Calculated properties

With HSE06, we obtain for interstitial O in amorphous In-Ga-Zn oxide (In:Ga:Zn = 2:1:3) (at a site where it rests at charge 0 as a peroxide ion, with O bonded to Zn at 1.90 Å, Zn at 2.05 Å, and O bonded to Zn at 2.08 Å, Zn at 2.12 Å, In at 2.14 Å) (remark: a learned potential made the glass; not checked against measurements, and a related check on crystals missed; the RPA puts such levels lower in energy; one site in one model) a (2-/0) defect level below the bottom of the conduction band of 0.98 eV.
With PBEsol ΔSCF on r2SCAN+rVV10 geometries, we obtain for a C atom (in C7H18NSi, which has no bond to the surface; bonded to 2 H and 2 C; one of 2 alike) of reacted trimethyl(pyrrolidino)silane (turned into C7H18NSi (with H from the slab, with no bond to the surface)) on TiN(111) with a complete O monolayer at the would-be N positions and 1/3 ML of H bound to O (coverage 1.08 per nm²) (remark: not checked against measurements; an idealized termination; other products may be lower; the hole is probably overscreened in this small cell; a charge-transfer final state, so the main line may lie higher) a core-level C 1s binding-energy shift (relative to C bonded to 2 H and 2 C in gaseous SiMe3(NC4H8), after adding the adsorbate-free surface's work function) of -0.42 eV.
With r2SCAN+rVV10, we obtain for a shorted parallel-plate capacitor made of (0001)-oriented WZ Al$_{0.67}$Sc$_{0.33}$N and (111)-oriented, tantalum-terminated TaN electrodes (8 cation planes thick, ordered alloy with zigzag chains of the rarer cation, rock-salt TaN strained to fit the film, abrupt single-domain model, at the interface that the polarization points toward) (remark: not checked against measurements; the electrode is strained by up to 5.4%) a Sc(film)–Ta(electrode) contacts per unit interface area of 10.9 per nm², a min. contact length (film Sc to electrode Ta) of 3.00 Å and a mean separation of film Sc and electrode Ta atoms in contact across the interface of 3.06 Å.
Calculations on the gas-phase reaction ScCp2F → ScCp2 + F with a collision-limit estimate on r2SCAN-D4//PBE0-D3(BJ) (remark: not checked against measurements) yield a log10 of the upper limit to the high-pressure-limit rate constant (s⁻¹) at 200 °C of -51.7, a log10 of the upper limit to the high-pressure-limit rate constant (s⁻¹) at 300 °C of -39.7 and a log10 of the upper limit to the high-pressure-limit rate constant (s⁻¹) at 400 °C of -31.3.
With HSE06 on r2SCAN geometries, we obtain for an O atom (bonded to 2 Ga and 1 Zn; 2.87 Å from the defect) at an O vacancy (charge 0; the missing O was bonded to 2 Ga and 1 Zn; nearest metals Ga at 1.5 Å, Ga at 1.8 Å, Zn at 2.7 Å, Ga at 3.4 Å and Zn at 3.5 Å) in amorphous In-Ga-Zn oxide (In:Ga:Zn = 1:3:2) (remark: such values missed their lab check; a learned potential made the glass; the sign means little, as η is near 1) a NQCC C_Q for ¹⁷O of 3.88 MHz.
With rev-vdW-DF2, we obtain for an adlayer of SiH on Si/Ti-terminated C54-TiSi2(131) (axes a < b < c) (1.11 nm² cell) (remark: not checked against measurements; at best metastable in rev-vdW-DF2) an average formation energy per adsorbate at a coverage of 10.9 nm⁻², relative to gas-phase SiH$_{4}$ and H$_{2}$ of -0.51 eV.
Calculations on gaseous Sc(NH2)2 (name: diamidoscandium) with binary-encounter-Bethe (BEB) theory on Hartree-Fock orbitals with an ωB97M-V threshold (remark: not checked against measurements; Hartree-Fock's electronic state may differ from DFT's) yield a total EI cross section (50 eV) of 9.43 Å², a total EI cross section (70 eV) of 9.68 Å², a total EI cross section (100 eV) of 9.28 Å², a total EI cross section (200 eV) of 7.30 Å², a total EI cross section (500 eV) of 4.28 Å² and a total EI cross section (1000 eV) of 2.60 Å².
With r2SCAN+rVV10, we obtain for polar o-ZrO$_{2}$ with 12.5% of the cations replaced by In and 3.12% of the O sites left vacant as compensation (stress-free, one quasi-random Zr28In4O62 cell) an average Bader charge of In of 2.00 e, an average Bader charge of Zr of 2.68 e and an average Bader charge of O of -1.34 e.